Calculated properties

crystal	symmetry	theory	elastic Debye temperature [K]
orthorhombic As2Ga2InSb	Imm2	PET-OMat-S (machine-learned potential)	252.8